Relaxed structures from a DFT study of these cases:
- HfCl4 adsorbed on a full inhibitor layer of (dimethylamino)trimethylsilane (bound by SiMe3(NMe2) + H* → SiC3H9* + C2H7N; 2.3 per nm²) on hydroxylated rutile SnO2(110), with 4.7 terminal OH and 4.7 bridging OH per nm²
- the reaction O-[C3H9Si]* + HfCl4 → O-HfCl3* + [C3H9Si]Cl at a full inhibitor layer of (dimethylamino)trimethylsilane (bound by SiMe3(NMe2) + H* → SiC3H9* + C2H7N; 2.3 per nm²) on hydroxylated rutile SnO2(110), with 4.7 terminal OH and 4.7 bridging OH per nm²
- the reaction O-H* + HfCl4 → O-HfCl3* + HCl at a full inhibitor layer of (dimethylamino)trimethylsilane (bound by SiMe3(NMe2) + H* → SiC3H9* + C2H7N; 2.3 per nm²) on hydroxylated rutile SnO2(110), with 4.7 terminal OH and 4.7 bridging OH per nm²
- HfCl4 adsorbed on a full inhibitor layer of (dimethylamino)trimethylsilane (bound by SiMe3(NMe2) + H* → SiC3H9* + C2H7N; 2.3 per nm²), less one molecule per cell, on hydroxylated rutile SnO2(110), with 4.7 terminal OH and 4.7 bridging OH per nm²
- the reaction O-H* + HfCl4 → O-HfCl3* + HCl at a full inhibitor layer of (dimethylamino)trimethylsilane (bound by SiMe3(NMe2) + H* → SiC3H9* + C2H7N; 2.3 per nm²), less one molecule per cell, on hydroxylated rutile SnO2(110), with 4.7 terminal OH and 4.7 bridging OH per nm²
- the reaction O-[C3H9Si]* + HfCl4 → O-HfCl3* + [C3H9Si]Cl at a full inhibitor layer of (dimethylamino)trimethylsilane (bound by SiMe3(NMe2) + H* → SiC3H9* + C2H7N; 2.3 per nm²), less one molecule per cell, on hydroxylated rutile SnO2(110), with 4.7 terminal OH and 4.7 bridging OH per nm²

They can include metastable forms and reference structures, such as a clean host or a free molecule. Learned potentials proposed many of the starting structures, and made any amorphous part.

A slab (C6Cl3H39HfO108Si2Sn48), relaxed in r2SCAN+rVV10 with the first 90 atoms held:
207
Lattice="11.7086 0 0 4.0184 10.9974 0 0 0 35" pbc="T T F"
H 0.828 0.143 6.003
H 3.453 1.976 6.006
H 6.062 3.806 6
H 8.692 5.643 6.003
H 11.317 7.475 6.007
H 13.927 9.304 6.001
O 2.922 1.295 6.444
O 5.537 3.125 6.444
O 8.164 4.962 6.444
O 10.786 6.794 6.445
O 13.402 8.622 6.445
O 4.319 10.459 6.444
H 6.565 1.755 6.693
H 9.187 3.588 6.692
H 11.807 5.422 6.694
H 2.718 7.256 6.695
H 5.341 9.089 6.694
H 7.963 10.921 6.693
O 7.095 1.01 7.107
O 9.716 2.843 7.107
O 12.337 4.676 7.109
O 3.249 6.51 7.108
O 5.871 8.343 7.108
O 8.492 10.176 7.108
O 9.669 0.12 8.24
O 12.29 1.953 8.241
O 3.202 3.786 8.242
O 5.824 5.619 8.24
O 8.445 7.452 8.241
O 11.066 9.284 8.242
Sn 2.659 1.777 8.392
Sn 5.279 3.61 8.392
Sn 7.901 5.443 8.391
Sn 10.522 7.275 8.392
Sn 13.143 9.109 8.392
Sn 4.056 10.942 8.392
Sn 8.5 1.793 8.464
Sn 11.122 3.626 8.466
Sn 2.034 5.459 8.466
Sn 4.655 7.292 8.465
Sn 7.277 9.125 8.466
Sn 9.898 10.958 8.466
O 4.719 1.633 8.638
O 7.339 3.466 8.635
O 9.961 5.299 8.638
O 12.582 7.132 8.639
O 3.494 8.965 8.635
O 6.116 10.798 8.637
O 7.262 0.776 9.745
O 9.883 2.609 9.745
O 12.504 4.442 9.746
O 3.417 6.274 9.745
O 6.038 8.107 9.745
O 8.659 9.94 9.746
O 11.658 0.071 10.449
O 2.571 1.904 10.45
O 5.192 3.738 10.449
O 7.813 5.571 10.449
O 10.434 7.403 10.45
O 13.055 9.236 10.45
Sn 1.314 0.911 11.747
O 5.114 1.058 11.712
Sn 3.936 2.744 11.747
O 7.735 2.891 11.712
Sn 6.556 4.577 11.747
O 10.356 4.724 11.713
Sn 9.178 6.41 11.747
O 12.977 6.557 11.713
Sn 11.799 8.243 11.747
O 3.89 8.39 11.713
Sn 14.42 10.076 11.748
O 6.511 10.223 11.714
Sn 7.173 0.905 11.802
Sn 9.794 2.737 11.802
Sn 12.415 4.57 11.802
Sn 3.328 6.403 11.802
Sn 5.949 8.236 11.802
Sn 8.57 10.069 11.802
O 9.226 0.759 11.857
O 11.847 2.592 11.857
O 2.76 4.425 11.857
O 5.381 6.258 11.858
O 8.002 8.091 11.858
O 10.623 9.924 11.857
O 2.657 1.782 13.054
O 5.278 3.615 13.054
O 7.899 5.448 13.054
O 10.52 7.281 13.055
O 13.141 9.114 13.055
O 4.054 10.947 13.054
O 9.746 2.806 13.849
O 12.361 4.636 13.846
O 3.28 6.477 13.843
O 5.901 8.312 13.848
O 7.124 0.971 13.852
O 8.521 10.14 13.853
O 12.263 1.995 15.049
O 3.176 3.83 15.05
O 5.798 5.667 15.042
O 8.416 7.496 15.039
Sn 11.696 0.02 15.104
O 9.645 0.162 15.055
Sn 2.607 1.852 15.099
Sn 5.232 3.685 15.095
Sn 7.851 5.518 15.102
Sn 13.706 5.511 15.142
Sn 4.627 7.349 15.149
Sn 10.468 7.351 15.097
Sn 13.091 9.183 15.097
O 11.036 9.331 15.052
Sn 5.838 0.012 15.169
O 4.664 1.697 15.182
Sn 8.469 1.846 15.158
O 7.291 3.533 15.187
Sn 11.082 3.676 15.166
O 9.908 5.365 15.186
O 12.528 7.198 15.183
O 3.444 9.032 15.194
Sn 7.245 9.177 15.157
O 6.063 10.861 15.201
O 12.458 4.518 16.443
O 3.362 6.363 16.433
O 7.208 0.857 16.453
O 9.837 2.67 16.463
O 5.984 8.2 16.461
O 8.588 10.011 16.474
O 5.161 3.796 17.14
O 10.37 7.486 17.148
O 11.625 0.136 17.174
O 2.523 1.952 17.157
O 7.759 5.658 17.156
O 13.006 9.306 17.153
O 5.039 1.106 18.218
O 10.31 4.779 18.212
O 12.939 6.637 18.234
O 7.708 2.962 18.277
O 3.859 8.475 18.288
Sn 1.288 0.963 18.447
Sn 3.908 2.797 18.417
Sn 6.531 4.618 18.435
Sn 9.157 6.448 18.435
Sn 11.757 8.289 18.427
Sn 14.374 10.129 18.428
O 6.452 10.259 18.428
Sn 7.113 0.992 18.502
Sn 9.755 2.809 18.543
Sn 12.366 4.654 18.499
Sn 3.271 6.469 18.476
Sn 5.894 8.273 18.521
O 2.732 4.465 18.611
O 5.346 6.279 18.597
Sn 8.529 10.133 18.551
O 9.188 0.8 18.656
O 11.839 2.638 18.666
O 7.968 8.127 18.711
O 10.602 9.968 18.658
O 2.686 1.764 19.8
O 5.293 3.585 19.768
O 7.943 5.408 19.782
O 10.563 7.232 19.777
O 13.152 9.088 19.79
O 4.022 10.979 19.806
H 3.218 1.048 20.235
H 5.828 2.824 20.183
H 8.452 4.684 20.242
H 11.114 6.468 20.181
H 13.654 8.355 20.224
O 6.714 1.489 20.41
O 12.093 5.239 20.398
O 3.085 6.911 20.408
H 4.416 10.348 20.437
O 9.54 3.294 20.469
O 8.378 10.648 20.496
O 5.531 8.36 20.572
H 6.084 0.836 20.753
H 11.758 4.536 20.967
H 6.359 8.542 21.039
H 9.959 0.266 21.582
H 12.34 2.411 21.556
H 7.898 7.688 21.556
H 8.31 0.831 21.858
Si 9.877 2.703 21.991
Hf 4.121 7.117 21.981
H 9.529 8.008 22.066
Si 8.405 10.161 22.087
C 9.343 0.941 22.176
C 8.49 8.301 22.238
H 5.976 10.732 22.321
C 11.714 2.784 22.372
Cl 6.019 5.779 22.386
H 10.842 10.397 22.555
H 12.094 3.764 22.676
H 3.007 1.044 22.863
C 6.902 10.953 22.854
H 5.975 0.89 22.997
H 9.177 4.866 22.997
Cl 3.774 9.247 22.955
C 9.915 10.798 22.971
H 7.868 3.685 23.05
H 9.428 0.624 23.219
H 11.893 2.12 23.225
C 8.947 3.809 23.161
H 8.222 7.994 23.253
Cl 2.681 5.931 23.422
H 6.754 10.635 23.889
H 9.86 10.456 24.01
H 9.204 3.574 24.197

A slab (C6Cl4H40HfO108Si2Sn48), relaxed in r2SCAN+rVV10 with the first 90 atoms held:
209
Lattice="11.7086 0 0 4.0184 10.9974 0 0 0 32.5" pbc="T T F"
H 0.828 0.143 6.004
H 3.453 1.976 6.006
H 6.062 3.806 6
H 8.692 5.643 6.003
H 11.317 7.475 6.007
H 13.927 9.304 6.001
O 2.922 1.295 6.444
O 5.537 3.125 6.444
O 8.164 4.962 6.444
O 10.786 6.794 6.445
O 13.402 8.622 6.445
O 4.319 10.459 6.444
H 6.565 1.755 6.693
H 9.187 3.588 6.692
H 11.807 5.422 6.694
H 2.718 7.256 6.695
H 5.341 9.089 6.694
H 7.963 10.921 6.693
O 7.095 1.01 7.107
O 9.716 2.843 7.107
O 12.337 4.676 7.109
O 3.249 6.51 7.108
O 5.871 8.343 7.108
O 8.492 10.176 7.108
O 9.669 0.12 8.24
O 12.29 1.953 8.241
O 3.202 3.786 8.242
O 5.824 5.619 8.24
O 8.445 7.452 8.241
O 11.066 9.284 8.242
Sn 2.659 1.777 8.392
Sn 5.279 3.61 8.392
Sn 7.901 5.443 8.391
Sn 10.522 7.275 8.392
Sn 13.143 9.109 8.392
Sn 4.056 10.942 8.392
Sn 8.5 1.793 8.464
Sn 11.122 3.626 8.466
Sn 2.034 5.459 8.466
Sn 4.655 7.292 8.465
Sn 7.277 9.125 8.466
Sn 9.898 10.958 8.466
O 4.719 1.633 8.638
O 7.339 3.466 8.635
O 9.961 5.299 8.638
O 12.582 7.132 8.639
O 3.494 8.965 8.635
O 6.116 10.798 8.637
O 7.262 0.776 9.745
O 9.883 2.609 9.745
O 12.504 4.442 9.746
O 3.417 6.274 9.745
O 6.038 8.107 9.745
O 8.659 9.94 9.746
O 11.658 0.071 10.449
O 2.571 1.904 10.45
O 5.192 3.738 10.449
O 7.813 5.571 10.449
O 10.434 7.403 10.45
O 13.055 9.236 10.45
Sn 1.314 0.911 11.747
O 5.114 1.058 11.712
Sn 3.936 2.744 11.747
O 7.735 2.891 11.712
Sn 6.556 4.577 11.747
O 10.356 4.724 11.713
Sn 9.178 6.41 11.747
O 12.977 6.557 11.713
Sn 11.799 8.243 11.747
O 3.89 8.39 11.713
Sn 14.42 10.076 11.748
O 6.511 10.223 11.714
Sn 7.173 0.905 11.802
Sn 9.794 2.737 11.802
Sn 12.415 4.57 11.802
Sn 3.328 6.403 11.802
Sn 5.949 8.236 11.802
Sn 8.57 10.069 11.803
O 9.226 0.759 11.857
O 11.847 2.592 11.857
O 2.76 4.425 11.858
O 5.381 6.258 11.858
O 8.002 8.091 11.858
O 10.623 9.924 11.857
O 2.657 1.782 13.054
O 5.278 3.615 13.054
O 7.899 5.448 13.054
O 10.52 7.281 13.055
O 13.141 9.114 13.055
O 4.054 10.947 13.054
O 3.276 6.469 13.845
O 5.903 8.305 13.845
O 8.526 10.134 13.848
O 7.132 0.968 13.851
O 9.753 2.805 13.855
O 12.362 4.635 13.852
O 3.174 3.83 15.05
Sn 11.699 0.02 15.095
O 9.646 0.165 15.064
Sn 2.61 1.849 15.098
O 12.265 1.999 15.053
Sn 5.231 3.681 15.093
Sn 7.853 5.514 15.101
O 5.799 5.665 15.056
Sn 4.62 7.344 15.144
Sn 10.47 7.346 15.103
O 8.418 7.491 15.055
Sn 13.094 9.181 15.095
O 11.038 9.324 15.067
Sn 5.843 0.011 15.164
O 4.666 1.695 15.172
Sn 8.475 1.851 15.165
O 7.293 3.533 15.181
Sn 11.09 3.679 15.174
O 9.91 5.362 15.191
Sn 13.701 5.504 15.152
O 12.527 7.194 15.19
O 3.445 9.031 15.178
Sn 7.244 9.176 15.154
O 6.065 10.861 15.185
O 7.209 0.865 16.446
O 3.341 6.37 16.438
O 5.972 8.195 16.448
O 9.835 2.711 16.48
O 12.435 4.548 16.48
O 8.597 10.001 16.457
O 2.521 1.965 17.149
O 5.162 3.787 17.134
O 13.031 9.267 17.145
O 11.631 0.134 17.153
O 7.798 5.615 17.167
O 10.397 7.426 17.17
O 5.041 1.101 18.21
O 7.716 2.957 18.282
O 3.823 8.436 18.288
O 6.467 10.263 18.327
Sn 1.298 0.948 18.431
Sn 3.918 2.781 18.423
Sn 6.53 4.605 18.426
O 10.36 4.793 18.426
O 12.933 6.614 18.412
Sn 11.758 8.302 18.418
Sn 14.391 10.129 18.416
Sn 7.116 0.986 18.498
Sn 9.145 6.439 18.46
Sn 3.288 6.455 18.48
Sn 5.89 8.285 18.504
Sn 8.524 10.125 18.533
O 9.199 0.798 18.608
Sn 9.762 2.792 18.562
O 2.755 4.458 18.575
Sn 12.402 4.631 18.561
O 5.362 6.279 18.585
O 10.587 9.978 18.593
O 11.85 2.629 18.683
O 7.953 8.11 18.668
O 13.089 9.198 19.704
O 2.685 1.743 19.777
O 5.318 3.575 19.753
O 7.924 5.394 19.814
O 10.454 7.391 19.755
O 4.083 10.895 19.782
H 3.209 1.036 20.235
H 5.838 2.809 20.181
H 4.564 10.146 20.228
H 8.418 4.668 20.275
O 6.698 1.466 20.41
O 5.355 8.553 20.445
O 9.51 3.128 20.505
O 3.176 6.637 20.514
O 8.335 10.607 20.479
O 12.514 4.902 20.637
H 10.82 7.155 20.635
H 13.105 8.892 20.644
H 6.064 0.817 20.755
H 3.905 7.234 20.789
H 12.073 4.143 21.056
H 6.049 8.429 21.104
H 7.913 7.686 21.251
H 8.312 0.349 21.534
H 12.166 1.883 21.471
H 14.057 10.928 21.61
C 9.253 0.559 22.032
Si 9.772 2.351 21.958
Cl 12.257 7.799 22.106
Si 8.212 10.072 22.054
Hf 2.139 5.801 22.228
C 8.202 8.198 22.171
C 11.601 2.265 22.324
Cl 3.368 3.774 22.251
H 5.736 10.441 22.265
H 9.203 7.84 22.427
H 10.612 10.331 22.648
H 2.636 0.893 22.687
H 12.064 3.181 22.686
C 6.645 10.799 22.754
H 5.692 0.814 23.031
H 7.78 3.383 22.993
H 7.533 7.86 22.968
C 9.662 10.719 23.022
H 9.153 0.275 23.084
H 11.744 1.542 23.133
C 8.853 3.388 23.199
H 9.202 4.424 23.177
Cl 3.726 7.117 23.402
H 6.558 10.543 23.814
Cl 12.477 5.185 24.059
H 9.573 10.391 24.062
H 9.001 3.016 24.215

A slab (C6Cl4H40HfO108Si2Sn48), relaxed in r2SCAN+rVV10 with the first 90 atoms held:
209
Lattice="11.7086 0 0 4.0184 10.9974 0 0 0 32.5" pbc="T T F"
H 0.828 0.143 6.004
H 3.453 1.976 6.006
H 6.062 3.806 6
H 8.692 5.643 6.003
H 11.317 7.475 6.007
H 13.927 9.304 6.001
O 2.922 1.295 6.444
O 5.537 3.125 6.444
O 8.164 4.962 6.444
O 10.786 6.794 6.445
O 13.402 8.622 6.445
O 4.319 10.459 6.444
H 6.565 1.755 6.693
H 9.187 3.588 6.692
H 11.807 5.422 6.694
H 2.718 7.256 6.695
H 5.341 9.089 6.694
H 7.963 10.921 6.693
O 7.095 1.01 7.107
O 9.716 2.843 7.107
O 12.337 4.676 7.109
O 3.249 6.51 7.108
O 5.871 8.343 7.108
O 8.492 10.176 7.108
O 9.669 0.12 8.24
O 12.29 1.953 8.241
O 3.202 3.786 8.242
O 5.824 5.619 8.24
O 8.445 7.452 8.241
O 11.066 9.284 8.242
Sn 2.659 1.777 8.392
Sn 5.279 3.61 8.392
Sn 7.901 5.443 8.391
Sn 10.522 7.275 8.392
Sn 13.143 9.109 8.392
Sn 4.056 10.942 8.392
Sn 8.5 1.793 8.464
Sn 11.122 3.626 8.466
Sn 2.034 5.459 8.466
Sn 4.655 7.292 8.465
Sn 7.277 9.125 8.466
Sn 9.898 10.958 8.466
O 4.719 1.633 8.638
O 7.339 3.466 8.635
O 9.961 5.299 8.638
O 12.582 7.132 8.639
O 3.494 8.965 8.635
O 6.116 10.798 8.637
O 7.262 0.776 9.745
O 9.883 2.609 9.745
O 12.504 4.442 9.746
O 3.417 6.274 9.745
O 6.038 8.107 9.745
O 8.659 9.94 9.746
O 11.658 0.071 10.449
O 2.571 1.904 10.45
O 5.192 3.738 10.449
O 7.813 5.571 10.449
O 10.434 7.403 10.45
O 13.055 9.236 10.45
Sn 1.314 0.911 11.747
O 5.114 1.058 11.712
Sn 3.936 2.744 11.747
O 7.735 2.891 11.712
Sn 6.556 4.577 11.747
O 10.356 4.724 11.713
Sn 9.178 6.41 11.747
O 12.977 6.557 11.713
Sn 11.799 8.243 11.747
O 3.89 8.39 11.713
Sn 14.42 10.076 11.748
O 6.511 10.223 11.714
Sn 7.173 0.905 11.802
Sn 9.794 2.737 11.802
Sn 12.415 4.57 11.802
Sn 3.328 6.403 11.802
Sn 5.949 8.236 11.802
Sn 8.57 10.069 11.803
O 9.226 0.759 11.857
O 11.847 2.592 11.857
O 2.76 4.425 11.858
O 5.381 6.258 11.858
O 8.002 8.091 11.858
O 10.623 9.924 11.857
O 2.657 1.782 13.054
O 5.278 3.615 13.054
O 7.899 5.448 13.054
O 10.52 7.281 13.055
O 13.141 9.114 13.055
O 4.054 10.947 13.054
O 9.749 2.802 13.848
O 12.365 4.634 13.844
O 3.284 6.475 13.844
O 7.127 0.965 13.851
O 5.905 8.307 13.852
O 8.522 10.132 13.855
O 5.801 5.667 15.045
Sn 11.7 0.015 15.105
O 9.649 0.161 15.068
Sn 2.607 1.847 15.095
O 12.263 1.993 15.054
Sn 5.234 3.683 15.092
O 3.176 3.828 15.056
Sn 7.854 5.513 15.102
Sn 13.709 5.512 15.139
Sn 10.469 7.349 15.098
O 8.415 7.494 15.051
Sn 13.094 9.181 15.099
O 11.037 9.327 15.066
Sn 5.836 0.009 15.168
O 4.663 1.695 15.177
Sn 8.471 1.845 15.161
O 7.293 3.53 15.176
Sn 11.086 3.676 15.159
O 9.911 5.364 15.182
O 12.528 7.196 15.182
Sn 4.632 7.348 15.152
O 3.446 9.029 15.192
Sn 7.24 9.172 15.166
O 6.064 10.858 15.188
O 7.208 0.851 16.445
O 12.453 4.533 16.441
O 3.354 6.382 16.433
O 9.838 2.691 16.46
O 5.963 8.214 16.484
O 8.577 10.01 16.475
O 5.168 3.794 17.128
O 11.652 0.1 17.177
O 2.524 1.923 17.151
O 7.774 5.642 17.155
O 10.382 7.463 17.158
O 13.033 9.275 17.157
O 5.051 1.091 18.205
O 7.711 2.958 18.259
O 10.342 4.791 18.269
O 12.961 6.638 18.288
Sn 3.921 2.773 18.391
Sn 6.537 4.604 18.438
Sn 9.155 6.441 18.44
Sn 11.762 8.285 18.426
O 3.847 8.447 18.435
Sn 14.375 10.136 18.436
Sn 1.292 0.955 18.461
Sn 7.123 0.978 18.497
Sn 9.757 2.81 18.542
Sn 12.387 4.642 18.496
Sn 3.295 6.447 18.472
Sn 8.527 10.127 18.549
O 6.441 10.239 18.465
O 9.194 0.818 18.595
O 2.747 4.443 18.558
O 5.353 6.267 18.568
Sn 5.896 8.26 18.564
O 10.588 9.951 18.621
O 11.845 2.644 18.652
O 7.972 8.118 18.719
O 5.303 3.534 19.735
O 13.061 9.213 19.742
O 11.657 0.055 19.774
O 2.698 1.762 19.789
O 7.945 5.408 19.777
O 10.569 7.235 19.795
H 3.233 1.042 20.222
H 5.839 2.794 20.175
H 8.459 4.664 20.218
H 11.105 6.519 20.234
O 6.793 1.46 20.412
O 12.323 5.228 20.438
O 9.475 3.313 20.451
O 3.155 6.566 20.507
O 8.383 10.658 20.482
O 5.606 8.187 20.642
H 13.421 8.984 20.633
H 4.092 10.61 20.639
H 6.209 0.796 20.806
H 2.34 6.082 20.768
H 12.169 4.525 21.082
H 6.463 8.317 21.078
H 12.239 2.468 21.221
H 8.027 7.668 21.612
Si 9.917 3.084 22.037
Cl 5.806 5.315 22.146
H 9.622 8.163 22.091
Cl 14.76 9.372 22.145
Si 8.308 10.202 22.08
C 11.718 2.544 22.178
Hf 4.333 7.172 22.218
H 5.82 10.496 22.208
H 8.901 0.855 22.314
C 8.561 8.359 22.271
H 10.338 5.514 22.429
H 2.688 0.996 22.537
H 11.768 1.551 22.634
H 10.683 10.714 22.714
C 6.702 10.911 22.701
C 8.849 1.807 22.848
H 12.297 3.21 22.826
H 8.652 5.094 22.764
H 7.806 2.122 22.867
C 9.685 4.746 22.853
C 5.666 0.016 23.04
H 5.61 1.107 23.011
H 8.333 8.054 23.295
Cl 2.564 6.114 23.393
H 6.569 10.741 23.77
H 9.179 1.633 23.876
H 9.916 4.681 23.92
Cl 5.501 8.091 24.059
H 9.591 10.718 24.089

A slab (C6Cl4H40HfO108Si2Sn48), relaxed in r2SCAN+rVV10 with the first 90 atoms held:
209
Lattice="11.7086 0 0 4.0184 10.9974 0 0 0 32.5" pbc="T T F"
H 0.828 0.143 6.004
H 3.453 1.976 6.006
H 6.062 3.806 6
H 8.692 5.643 6.003
H 11.317 7.475 6.007
H 13.927 9.304 6.001
O 2.922 1.295 6.444
O 5.537 3.125 6.444
O 8.164 4.962 6.444
O 10.786 6.794 6.445
O 13.402 8.622 6.445
O 4.319 10.459 6.444
H 6.565 1.755 6.693
H 9.187 3.588 6.692
H 11.807 5.422 6.694
H 2.718 7.256 6.695
H 5.341 9.089 6.694
H 7.963 10.921 6.693
O 7.095 1.01 7.107
O 9.716 2.843 7.107
O 12.337 4.676 7.109
O 3.249 6.51 7.108
O 5.871 8.343 7.108
O 8.492 10.176 7.108
O 9.669 0.12 8.24
O 12.29 1.953 8.241
O 3.202 3.786 8.242
O 5.824 5.619 8.24
O 8.445 7.452 8.241
O 11.066 9.284 8.242
Sn 2.659 1.777 8.392
Sn 5.279 3.61 8.392
Sn 7.901 5.443 8.391
Sn 10.522 7.275 8.392
Sn 13.143 9.109 8.392
Sn 4.056 10.942 8.392
Sn 8.5 1.793 8.464
Sn 11.122 3.626 8.466
Sn 2.034 5.459 8.466
Sn 4.655 7.292 8.465
Sn 7.277 9.125 8.466
Sn 9.898 10.958 8.466
O 4.719 1.633 8.638
O 7.339 3.466 8.635
O 9.961 5.299 8.638
O 12.582 7.132 8.639
O 3.494 8.965 8.635
O 6.116 10.798 8.637
O 7.262 0.776 9.745
O 9.883 2.609 9.745
O 12.504 4.442 9.746
O 3.417 6.274 9.745
O 6.038 8.107 9.745
O 8.659 9.94 9.746
O 11.658 0.071 10.449
O 2.571 1.904 10.45
O 5.192 3.738 10.449
O 7.813 5.571 10.449
O 10.434 7.403 10.45
O 13.055 9.236 10.45
Sn 1.314 0.911 11.747
O 5.114 1.058 11.712
Sn 3.936 2.744 11.747
O 7.735 2.891 11.712
Sn 6.556 4.577 11.747
O 10.356 4.724 11.713
Sn 9.178 6.41 11.747
O 12.977 6.557 11.713
Sn 11.799 8.243 11.747
O 3.89 8.39 11.713
Sn 14.42 10.076 11.748
O 6.511 10.223 11.714
Sn 7.173 0.905 11.802
Sn 9.794 2.737 11.802
Sn 12.415 4.57 11.802
Sn 3.328 6.403 11.802
Sn 5.949 8.236 11.802
Sn 8.57 10.069 11.803
O 9.226 0.759 11.857
O 11.847 2.592 11.857
O 2.76 4.425 11.858
O 5.381 6.258 11.858
O 8.002 8.091 11.858
O 10.623 9.924 11.857
O 2.657 1.782 13.054
O 5.278 3.615 13.054
O 7.899 5.448 13.054
O 10.52 7.281 13.055
O 13.141 9.114 13.055
O 4.054 10.947 13.054
O 3.277 6.47 13.844
O 5.904 8.305 13.845
O 8.527 10.134 13.849
O 7.131 0.968 13.853
O 9.752 2.804 13.856
O 12.362 4.634 13.852
O 3.173 3.828 15.047
Sn 11.698 0.019 15.099
O 9.646 0.164 15.068
Sn 2.608 1.849 15.101
O 12.264 1.998 15.053
Sn 5.23 3.681 15.093
Sn 7.854 5.515 15.098
Sn 13.702 5.504 15.148
O 5.799 5.665 15.054
Sn 4.621 7.345 15.143
Sn 10.471 7.346 15.105
O 8.419 7.493 15.053
Sn 13.094 9.182 15.099
O 11.04 9.323 15.069
Sn 5.843 0.011 15.167
O 4.664 1.695 15.177
Sn 8.473 1.852 15.168
O 7.291 3.533 15.181
Sn 11.089 3.678 15.173
O 9.912 5.364 15.189
O 12.528 7.195 15.194
O 3.444 9.032 15.183
Sn 7.245 9.177 15.155
O 6.063 10.861 15.187
O 7.213 0.858 16.449
O 3.341 6.369 16.433
O 5.97 8.198 16.447
O 9.837 2.71 16.481
O 12.441 4.543 16.477
O 8.594 10.005 16.459
O 5.158 3.785 17.131
O 11.627 0.132 17.162
O 2.513 1.963 17.155
O 7.806 5.617 17.155
O 10.401 7.43 17.174
O 13.028 9.273 17.157
O 5.045 1.097 18.217
O 7.716 2.95 18.259
O 3.82 8.433 18.292
O 6.46 10.262 18.33
Sn 1.289 0.947 18.443
Sn 3.92 2.774 18.423
Sn 6.538 4.604 18.409
O 10.369 4.8 18.404
O 12.94 6.616 18.414
Sn 11.759 8.301 18.429
Sn 14.389 10.126 18.429
Sn 7.122 0.977 18.504
Sn 3.296 6.448 18.473
Sn 9.147 6.444 18.46
Sn 5.89 8.284 18.503
Sn 8.521 10.126 18.539
O 9.21 0.804 18.629
Sn 9.754 2.802 18.566
O 2.758 4.453 18.568
Sn 12.407 4.627 18.553
O 5.366 6.276 18.564
O 10.584 9.971 18.592
O 11.835 2.628 18.705
O 7.954 8.113 18.663
O 5.336 3.568 19.738
O 13.073 9.218 19.741
O 2.678 1.744 19.776
O 7.919 5.402 19.794
O 10.46 7.388 19.769
O 4.075 10.888 19.796
H 3.196 1.042 20.248
H 5.847 2.82 20.186
H 8.433 4.656 20.226
H 4.559 10.141 20.24
O 6.756 1.436 20.417
O 5.356 8.528 20.446
O 9.42 3.254 20.477
O 3.21 6.606 20.509
O 8.319 10.592 20.484
O 12.543 4.89 20.629
H 10.844 7.112 20.629
H 13.16 8.809 20.635
H 6.158 0.775 20.797
H 3.941 7.203 20.782
H 11.998 4.216 21.067
H 6.053 8.406 21.102
H 7.85 7.636 21.292
H 12.291 2.581 21.798
H 11.33 1.127 21.928
Si 9.727 2.944 22.082
Cl 12.316 7.686 22.147
Si 8.165 10.051 22.051
Cl 3.479 3.691 22.159
Hf 2.218 5.703 22.216
C 8.191 8.179 22.176
C 11.413 2.156 22.29
H 5.673 10.36 22.274
H 8.555 0.777 22.36
H 9.216 7.847 22.364
H 10.154 5.386 22.491
H 2.539 0.852 22.632
H 8.454 4.941 22.71
H 10.555 10.387 22.669
C 6.579 10.76 22.735
H 7.518 2.118 22.843
C 8.542 1.747 22.861
C 9.485 4.615 22.88
H 7.592 7.842 23.028
H 5.562 0.808 23.1
C 9.585 10.714 23.052
H 11.653 2.114 23.355
Cl 3.808 7.003 23.406
H 6.514 10.541 23.805
H 8.83 1.592 23.905
H 9.645 4.575 23.959
Cl 12.633 4.923 24.028
H 9.509 10.346 24.079
